cubic La4Rh12B3As (Im-3m)
functional: r2SCAN meta-GGA
real dielectric function ε1(633 nm): 5.1
imaginary part of the dielectric function at 633 nm: 25

Mn2AuSe4 (C2/m)
functional: r2SCAN meta-GGA
on-site magnetic moment m_Mn: 3.61 μB
on-site magnetic moment m_Au: -0.03 μB

K3EuGe2O7 (P63/mmc)
functional: r2SCAN meta-GGA
effective mass of holes in the a–b plane: 15 m0
effective mass of holes in the c direction: 37 m0

orthorhombic Na2CoGeO4 (Pmn21)
functional: r²SCAN+U
electron mass parallel to the a-axis: 0.41 m0
electron effective mass along b: 0.43 m0
effective mass of electrons along the crystallographic c axis: 0.44 m0

rhombohedral SrPdPtIn (R3m)
functional: r2SCAN meta-GGA
PDOS(EF) of strontium 4d orbitals per eV per atom of Sr: 0.32
PDOS(EF) of palladium 4d orbitals per eV per atom of Pd: 0.20
PDOS(EF) of platinum 5d orbitals per eV per atom of Pt: 0.23
PDOS(EF) of indium 5s orbitals per eV per atom of In: 0.059
PDOS(EF) of indium 5p orbitals per eV per atom of In: 0.54

CsSrScBr6 (P-31c)
functional: r²SCAN+rVV10 shifted to the HSE06 gap
ordinary index no at 589 nm (E ⊥ c): 1.74
RI at 589 nm (along c): 1.73

V3Al (P21/m)
functional: r2SCAN meta-GGA
ωp: 2.03 eV
root-mean-square Fermi velocity: 1.69 ×10⁵ m/s
ρ0 × λ: 22.1 ×10⁻¹⁶ Ω m²
minimum plasma frequency: 1.62 eV
maximum plasma frequency: 2.42 eV
ρ × λ (best axis): 16.7 ×10⁻¹⁶ Ω m²

monoclinic Ca3BiP (P2/m)
functional: HSE06 hybrid DFT
calculated Eg (direct): 0.11 eV
bandgap calculated with spin–orbit coupling (SOC): 0.00 eV

tetragonal ScAlGe2 (P4/mmm)
functional: r2SCAN meta-GGA
ε″ (interband, 0.5 eV): 67
ε″ (interband, 0.75 eV): 56
ε″ (interband, 1 eV): 35
ε″ (interband, 1.25 eV): 34
ε″ (interband, 1.5 eV): 31
ε″ (interband, 2 eV): 21

Sc4Pt5In (P4/mmm)
functional: r2SCAN meta-GGA
average Bader volume of Sc: 10.0 Å^3
average Bader volume of Pt: 24.4 Å^3
average Bader volume of In: 15.8 Å^3

triclinic C10H4O4Pb (P-1)
functional: r²SCAN+rVV10 shifted to the HSE06 gap
direct absorption onset at α = 1 μm⁻¹: 3.92 eV
calculated absorption onset relative to the band gap: 0.11 eV
direct absorption onset at α = 10 μm⁻¹: 4.13 eV
direct optical absorption coefficient α at λ = 589 nm: 0.00 per μm
ideal solar cell efficiency η (thickness L = 0.5 μm, direct absorption): 0.1 %

cubic Cu3WO6 (Pa-3)
functional: r²SCAN+U
main component Vzz of the EFG tensor at Cu: 14.7 ×10²¹ V/m²
η of the EFG at Cu: 0.89
magnitude of the Cu quadrupole coupling constant: 78.0 MHz
frequency of the uppermost Cu NQR line: 43.8 MHz
main component Vzz of the EFG tensor at W: 16.8 ×10²¹ V/m²
η of the EFG at W: 0.00

orthorhombic Ba2RhSb (Amm2)
functional: r²SCAN+rVV10
ρλ figure of merit along the worst transport axis: 137 ×10⁻¹⁶ Ω m²

triclinic C17H16N2O3 (P-1)
functional: r²SCAN+rVV10
volume per atom: 8.8 Å^3/atom

tetragonal La4Ga (P-421c)
functional: r2SCAN meta-GGA
average Bader volume of La: 33.6 Å^3
average Bader volume of Ga: 33.4 Å^3

monoclinic Ag2Zn (C2/m)
functional: r2SCAN meta-GGA
stiffness matrix element C11: 152 GPa
stiffness matrix element C12: 81.4 GPa
stiffness matrix element C13: 80.0 GPa
stiffness matrix element C22: 141 GPa
stiffness matrix element C23: 94.2 GPa
stiffness matrix element C33: 131 GPa